First-principles data

- orthorhombic Ta₄Mo₃Ir [Pmmm], (111)-oriented surface: r²SCAN γ_surf 3.12 J m⁻²
- tetragonal Ag₂ZnSnS₄ [I4̄], (103)-oriented surface: r²SCAN+rVV10 γ_surf 0.67 J m⁻²